Crystal, Case, Method, Remark, O 1s binding energy relative to the average for oxygen in the defect-free film [eV]
InGaZnO4 in a low-density amorphous state at 4.75 g/cm³, "O atom (neighbours Zn at 1.94 Å (which has 4 O), Zn at 1.95 Å (4 O), Zn at 2.04 Å (4 O), In at 2.23 Å (3 O); 3.5 Å from the defect) at an O vacancy holding one H (charge -1; as H on metal; the missing O was bonded to 1 In, 1 Ga and 1 Zn; nearest metals In at 1.7 Å, Zn at 1.8 Å, Ga at 2.3 Å, In at 3.7 Å and In at 4.2 Å)", LAK ΔSCF on r²SCAN geometries, "not checked against measurements; a learned potential made the glass; metals trap two of the electrons, and in HSE06 such forms are almost never as stable as charge +1; without the cell's charged background, about 0.2 eV higher per unit of positive charge", -0.32